Calculated properties

crystal, system, functional, remark, segregation energy at the preferred site with respect to the substitutional position in bulk Rh (negative = exothermic) [eV]
Ti at the Σ3 (111)[1-10] symmetric tilt grain boundary in fcc Rh, one solute atom per 0.75 nm², PBEsol, the same calculation in r2SCAN missed its lab check, -0.10